DFT results

Within DFT (r2SCAN), antiperovskite tetramanganese nitride (Pm-3m) (temperature: 600 K) is found to have a cubic forces at classical thermal displacements percent of harmonic of 22, a four phonon percent of heat carrying phonons scattering of 24 and a tunnelling percent of conductivity of 1.